Simulation summary

* the gas-phase ion-pair formation e⁻ + styrene → Ph⁻ + C2H3⁺ + e⁻: B2GP-PLYP-D3(BJ)//ωB97X-D3(BJ) (remark: not checked against measurements) minimum energy thermochemically required for the reaction at 0 K 12.47 eV